Computed values

Compound; Space group; Functional; Result
Mo2Ni3Ge; P63/mmc; r2SCAN; "average partial charge on molybdenum by Bader partitioning 0.58 e; average partial charge on nickel by Bader partitioning -0.33 e; average partial charge on germanium by Bader partitioning -0.15 e"
YbBe13; Fm-3c; r2SCAN; K_0 107 GPa
Pd6PtIn2; Fmmm; r2SCAN; formation energy per atom -0.4 eV/atom
Ti5MoIr6; Immm; r2SCAN; "mean Bader basin volume V_Bader of Ti 8.7 Å^3; mean Bader basin volume V_Bader of Mo 14.4 Å^3; mean Bader basin volume V_Bader of Ir 20.0 Å^3"
TmCo5P3; Pnma; r2SCAN; "NN Co–P separation 2.14 angstrom; NN Tm–P separation 2.75 angstrom"
YSc3C2Se2; P3m1; r2SCAN; formation energy per atom -1.4 eV/atom
La8CuGa2; C2/m; r2SCAN; "hyperbolic window width 0.00 eV; ⟨ε_2^inter⟩ (800–2500 nm) 54"
C20H11N3; P-1; r2SCAN+rVV10; calculated direct gap E_g^dir 1.51 eV